Computed values

[r²SCAN] FeLi₄SbPo₂O₁₂ (space group P1, no. 1): electrons per atom (filled shells, Po 6p) = 1.4, band centre from the valence band top (filled shells, Po 6p) = -5.46 eV, electrons per atom (filled shells, O 2p) = 5.0, band centre from the valence band top (filled shells, O 2p) = -2.74 eV